First-principles data

crystal; space group; system; theory; result
barium zincate; I-42d, tetragonal; -; r2SCAN meta-GGA; magnetic moment per atom 0.0 Bohr magnetons per atom
Zn2Li2Se3; R-3m, rhombohedral; temperature: 300, bands: hse06, carriers: holes, doping: 19; strained cells' levels (r2SCAN, without spin-orbit coupling); hole deformation potential 1.7 eV